DFT results

crystal & system & theory & remark & Bader charge of the attacked Zn [e] & Bader charge of the leaving O [e] & Bader charge of the molecule's N [e] & Bader charge of the transferred H [e] \\
\hline
amorphous ZnSnO3 & reaction Zn-O + NH3 → Zn-NH2 + H-O of one molecule with one Zn-O bond, at one 2.01 Å bond picked for a low transition state, with the attacked Zn bonded to 4 O, and the leaving O to 2 Sn and 1 Zn at angles of 98° and 132° to the bond, in the product & r2SCAN+rVV10 & a learned potential made the glass; other bonds change too & 1.29 & -1.30 & -1.33 & 0.63 \\